Calculated properties

formula, space group, system, functional, average Te 3d5/2 screening shift [eV]
orthorhombic Au₂Na₂Rb₂Te₅, "Imm2, no. 44", element: Te, r2SCAN, 0.58